Simulation summary

Calculations on Bi substituting for Sn in SnGeBr2I2 (P2/m) (1 in 4) with r²SCAN (remark: doubtful: it includes the strain energy of another functional's geometry) yield a substitutional energy of 1.26 eV.

Calculations on the (110) surface of Mg3ZnO4 (P4/mmm) (10.6 Å film) with GGA-PBEsol yield an electron affinity (EA) of 2.38 eV.

Calculations on a neutral N vacancy (site 4 of 6) in In3Ga2AlN6 (P3m1, trigonal) (36-atom cell) with GGA-PBEsol yield a mean outward displacement of first-shell atoms from the defect site of 0.057 Å and a maximum host-atom displacement Δr_max of 0.367 Å.

With optB86b-vdW, we obtain for the (010) facet of K4HfCS6 (Imm2, orthorhombic) (17.0 Å film) an ionisation energy of 4.69 eV.

With rev-vdW-DF2, we obtain for ordered Hf0.5Zr0.5N (I41/amd, tetragonal) a formation energy of -2.08 eV/atom.

Calculations on a (11-20) film of AlCu (about 8 Å thick ({110} on the underlying cubic axes), with Pt for the outermost Cu) with GGA-PBEsol yield a mean NN distance of 2.528 Å, a thickness between the outermost atoms of 7.170 Å and a first-neighbor distance from a substitutional site to the film's host atoms of 2.451 Å.

Calculations on the (010) facet of BaH2 (Pnma, orthorhombic) (8.2 Å film) with PET-MAD-S 1.6 (machine-learned potential) yield an E_surf of 0.52 J/m².

With PET-OMAD-S (machine-learned potential), we obtain for neutral H in an interstitial position in Ta2TiC3 (Immm, orthorhombic) (30-atom cell, from the pure elements) an E_f of 1.55 eV.

Calculations on the (110) facet of cubic K3Sb (5.9 Å film) with PET-MAD-S 1.6 (machine-learned potential) yield an E_surf of 0.25 J/m².

Calculations on the (100) facet of Sr2ScVO6 (I4/m, tetragonal) (5.5 Å film) with GGA-PBEsol yield a theoretical energy gap of 2.06 eV.

With GGA-PBE, we obtain for the (010) facet of TiGeO4 (Cmmm, orthorhombic) (9.8 Å film) a theoretical E_g^dir of 0.726 eV.

Calculations on MoSeTe (P-3m1, trigonal) with HSE06@PBE yield a theoretical largest eigenvalue gap in the neighborhood of the Fermi level of 0.935 eV and a theoretical E_gap (HOMO-LUMO) of 0.935 eV.

With HSE06@PBE, we obtain for a sheet of WMoS2Se2 (Pm) (2 layers) an ionisation energy of 5.37 eV.

Calculations on the (010) surface of AlBN2 (Cm) (5.3 Å film) with GGA-PBE (remark: doubtful: it includes the strain energy of another functional's geometry) yield an E_surf of 1.70 J/m².

Calculations on a sheet of Sn3S2Se4 (Cm, monoclinic) (1 layer) with PBE+D3(BJ) (remark: doubtful) yield an electron affinity (EA) of 5.11 eV.

With B3LYP, we obtain for CaCdC2O6 (R-3, rhombohedral) a theoretical energy gap of 5.84 eV.